Calculated properties

GGA-PBEsol run on LaN3O6 [R3m], C substituting for N, 16.7% C finished: lattice constant a = 10.47 Å, lattice constant c = 4.251 Å, mean distance from the doped site to its 2 nearest neighbours = 1.237 Å, change in volume per atom = 0.863 %
GGA-PBE run on tantalum carbide Ta₄C₅ [I4/m, no. 87] finished: lattice constant a = 7.048 Å, lattice constant c = 4.395 Å, density = 11.93 g/cm³, mean distance to the nearest neighbour = 2.166 Å, shortest distance between two atoms = 2.162 Å